{"formula": "B on the Si site at the coincidence interface between B20 CoSi(001) and O-terminated α-quartz SiO2(0001)", "case": "most stable site, one solute atom per 1.54 nm², matched at 8:7 surface cells, rotated by 0°, SiO2 strained by 2.9% and 1.8%", "xc": "r2SCAN", "remark": "an idealized interface, with no sites tried inside the SiO2; the partner has distorted; the host has moments that may be an artifact; the interface was relaxed in a higher electronic state", "shortest B-Co distance from the solute [Å]": 2.07, "shortest B-Si distance from the solute [Å]": 2.23, "net Bader charge of the B solute [e]": -0.40, "Hirshfeld magnetic moment of the B solute [μ_B]": 0.04, "B solute Voronoi volume [Å3]": 8.5}